First-principles data

zirconium mononitride in Fm3̄m, No. 225, aluminum impurity atoms dissolved, chemical-potential range limited by precipitation of the pure elements or by vacancies forming spontaneously, without other compounds as competing phases; optB86b-vdW on r2SCAN geometries (remark: the same calculation in r2SCAN missed its lab check); equilibrium activation energy of diffusion by Zr vacancies, from its most stable site (Zr-rich): 6.63 eV; equilibrium activation energy of diffusion by N vacancies, from its most stable site (Zr-rich): 4.83 eV; equilibrium activation energy of diffusion by Zr vacancies, from its most stable site (N-rich): 3.81 eV; equilibrium activation energy of diffusion by N vacancies, from its most stable site (N-rich): 13.29 eV
zirconium diboride in P6/mmm, No. 191, molybdenum impurity atoms dissolved, chemical-potential range limited by precipitation of the pure elements or by vacancies forming spontaneously, without other compounds as competing phases; optB86b-vdW on r2SCAN geometries (remark: the same calculation in r2SCAN missed its lab check; may not be converged with the cell's size; this route is in doubt); equilibrium activation energy of diffusion by Zr vacancies, from its most stable site (Zr-rich): 11.21 eV; equilibrium activation energy of diffusion by Zr vacancies, from its most stable site (B-rich): 8.05 eV